Computed values

PBEsol+D3(BJ) gives the (001) orthorhombic KCN surface (No. 59) (t_film = 15.8 Å) an electron affinity of 1.79 eV.

PET-MAD-S 1.6 (machine-learned potential) gives hafnium molybdenum carbide (Hf₂Mo₂C₃) (No. 12) a formation energy of -0.68 eV/atom.

HSEsol gives the (100) HfGe₂BiO₈ surface (No. 119) (t_film = 6.8 Å) a density of states within about 0.2 eV of the Fermi level of 0.149 states/eV per atom.

DFT-LDA predicts that Nb2Mo8CuPtAl4 (Cm) (remark: doubtful: it includes the strain energy of another functional's geometry) has an energy of mixing from NbMo4CuAl2 and NbMo4PtAl2 in the Pm structure of -10.37 meV/atom.

GGA-PBEsol gives strontium nickel silicide (SrNiSi₂) (No. 166) a bulk modulus of 87 GPa.

r2SCAN meta-GGA predicts that the (010) Ga₂Si₂O₇ surface (No. 14) (t_film = 9.4 Å) has a surface energy of 1.21 J/m2.

GGA-PBEsol gives the (100) face of mercury zinc telluride (Hg₂Zn₃Te₅) (No. 119) (t_film = 4.4 Å) an electron affinity of 3.51 eV.

HSE06 hybrid DFT gives the Ba_{K} defect in potassium iridium oxide (K₃Ir₂O₆) (No. 148) (1/12 substitution) a calculated widest gap near the Fermi level of 1.099 eV, a calculated gap between filled and empty levels of 1.099 eV, a net spin moment of the cell of 1 μB and a largest spin moment on one atom of 0.833 μB.